compound  symmetry  functional  ΔH_mix relative to BaMoO4 (I41/a) and CaMoO4 (I41/a) [meV/atom]
ordered Ba0.5Ca0.5MoO4  I-4, #82  PBEsol+U  31.64